First-principles data

MnSnO4 (I-4m2); r²SCAN+U; reflectance dip wavelength 560 nm; minimum reflectance of the dip 14 %